Computed values

* the gas-phase dissociative ionization e⁻ + iPr-amd → CH3CHNC(CH3)NCH(CH3)2 + CH3⁺ + 2 e⁻, parent molecule: the neutral radical of the N,N'-diisopropylacetamidinato ligand: B2GP-PLYP-D3(BJ)//ωB97X-D3(BJ) (remark: not checked against measurements) thermochemical onset at 0 K 10.65 eV
* amorphous In-Ga-Zn oxide (In:Ga:Zn = 1:1:2), Zn atom (bonded to 4 O; 3.48 Å from the defect) at interstitial H (charge -1; as H on metal; nearest metals Ga at 1.7 Å, In at 1.9 Å, Zn at 2.7 Å, In at 3.1 Å and Zn at 3.2 Å): r²SCAN (remark: not checked against measurements; a learned potential made the glass; usually not the lowest form at this charge; without the cell's charged background, about 0.2 eV higher per unit of positive charge; with the core hole its sign may differ) Zn 1s binding energy shift in the initial-state approximation, relative to the Zn mean in the pristine film 0.58 eV, change in the atom's initial-state Zn 1s binding energy on introducing the defect -0.04 eV
* RhBi3 (Pnma), r2SCAN structure, axes b < a < c: r2SCAN + Boltzmann transport with a constant mean free path (remark: this method missed its lab check; without dispersion, so weakly bound layers or chains may lie too far apart; the mean Hall coefficient's sign depends on the scattering that is assumed; so anisotropic that a polycrystal's value can lie far from the mean) ordinary low-field Hall coefficient RH for B ∥ a at 295 K (negative for electrons) 1.27 ×10⁻¹⁰ m³/C, ordinary Hall coefficient R0 at 295 K in a weak field parallel to b (negative for electron-like carriers) 1.22 ×10⁻¹⁰ m³/C, low-field ordinary Hall coefficient RH at 295 K for B ∥ c 5.08 ×10⁻¹⁰ m³/C, 295 K ordinary Hall coeff. (low field, avg. over directions, − for electrons, + for holes) 2.52 ×10⁻¹⁰ m³/C
* amorphous HfO2 with 6.7 OH per 100 Å² of surface, bis(ethylcyclopentadienyl)ruthenium adsorbed on a full inhibitor layer of acetylacetone (enol) (bound by Hacac + OH* → C5H7O2* + H2O; 3.3 per nm²), less one molecule per cell,, 1.19 nm² supercell, gas pressure 10 Pa: transition-state theory on HSE06-D3(BJ)//r2SCAN+rVV10 (remark: not checked against measurements; crowded by its periodic images; one patch of a glass that a learned potential made; with estimated vibrations) log10(equilibrium coverage) of the molecularly adsorbed species at 250 °C, as a fraction of sites and with reactions neglected -6.7
* freestanding (010)-oriented monoclinic Hf0.5Zr0.5O2 (P21/c) thin film with a thickness of 6 cation layers, hafnium and zirconium occupying alternate planes, 1 HF added to each face of the 27 Å² cell: HSE06 on r2SCAN+rVV10 geometries (remark: not checked against measurements; sensitive to the arrangement of H; the k-mesh can miss a band edge) depth of the bulk conduction band minimum below the mean vacuum level of the two faces 3.25 eV
* regular network Hf-O bond near the interface of a-InGa3Zn2O8 with an a-HfO2 overlayer, 3.0 Å into the amorphous HfO2 from interface 1, total charge 0, reaction: Hf-O + H2O → Hf-OH + H-O: r²SCAN (remark: one path at one site in one model; may include a change elsewhere in the stack; the products have a lower arrangement; not checked against measurements) ΔEFS vs. neutral site + H2O(g) 0.38 eV
* adsorbed HI + adsorbed O → adsorbed OH + adsorbed I over Mo(110): harmonic transition-state theory on r2SCAN+rVV10//rev-vdW-DF2 (remark: the same calculation in rev-vdW-DF2 missed its lab check on barriers) log10 of the forward rate constant in site⁻¹ s⁻¹ at 200 °C and unit coverages 11.8, log10 of the forward rate constant in site⁻¹ s⁻¹ at 300 °C and unit coverages 12.0, log10 of the forward rate constant in site⁻¹ s⁻¹ at 400 °C and unit coverages 12.1, log10 kb (s⁻¹ per site, unit coverages) at 300 °C 0.3
* the aqueous cleavage of the Si-C bond of Si(OH)3-CH2SiH3 (a cluster model of SiC or SiCO) by HF, 2 further explicit waters, etchant at 1 mol/L, an alternative to the lowest path found, associative path: LC-ωPBE-D3(BJ)/SMD//B3LYP-D4 (remark: this method missed its lab check) Gibbs free energy barrier at 25 °C (largest rise from the reactants or any preceding minimum) 172.2 kJ/mol
* clean tungsten (110) surface, reaction [C2H5O]* + HfI4 → I* + [C2H5O]HfI3 at a full inhibitor layer of ethanol (bound by EtOH → C2H5O* + ½ H2; 6.7 per nm²), less one molecule per cell,, 1.48 nm² supercell: rev-vdW-DF2//r2SCAN+rVV10 (remark: not checked against measurements; the reference layer relaxed to a lower form) ΔEr for forming the adsorbed products from the non-interacting reactants -1.56 eV
* OsAl (Pm-3m), interstitial F atom, ground-state configuration, F adjacent to 2 Al and 2 Os, F2 gas as the F reservoir: r²SCAN (remark: not checked against measurements) solution energy E_sol excluding zero-point energy 1.15 eV, ZPE-corrected solution energy 1.18 eV
* cubic boron arsenide (F-43m), F incorporated on the As sublattice, 1E20 defects/cm3, defect charge +1 e, 1 unpaired e⁻, F relaxed away from the ideal site, free-carrier scattering not included: PBEsol (partly with r2SCAN force constants) + T-matrix and Boltzmann transport (remark: the same calculation in r2SCAN missed its lab check on dopants that give free carriers; leaves out scattering by the defect's spin or reorientation; from a small supercell, whose images affect the defect strongly) average phonon-defect relaxation rate 1/τ at 1.5 THz, force-constant change only 4.7 ns⁻¹, average phonon-defect relaxation rate 1/τ at 2 THz, force-constant change only 250 ns⁻¹, average phonon-defect relaxation rate 1/τ at 3 THz, force-constant change only 50 ns⁻¹, average phonon-defect relaxation rate 1/τ at 4 THz, force-constant change only 130 ns⁻¹, average phonon-defect relaxation rate 1/τ at 6 THz, force-constant change only 95 ns⁻¹, average phonon-defect relaxation rate 1/τ at 8 THz, force-constant change only 82 ns⁻¹
* monoclinic P21/c ZrO2, pinned to the (111) surface mesh of the polar phase at +2% biaxial strain, own lowest-energy film orientation: r2SCAN+rVV10 (remark: not checked against measurements) relative energy with respect to the ferroelectric Pca2_1 film -13.9 meV per formula unit